Simulation summary

[PBEsol, quasi-harmonic to first order] YbCuAl [P-62m]: mean linear thermal expansion from 300 to 1000 K by PBEsol = 16.3 10⁻⁶/K, mean linear thermal expansion at 300 K by PBEsol = 15.4 10⁻⁶/K, mean Grüneisen parameter at 300 K by PBEsol = 1.55
[PBEsol, quasi-harmonic to first order] Y5S4 [R-3m]: mean linear thermal expansion from 300 to 1000 K by PBEsol = 12.3 10⁻⁶/K, mean linear thermal expansion at 300 K by PBEsol = 11.5 10⁻⁶/K, mean Grüneisen parameter at 300 K by PBEsol = 1.65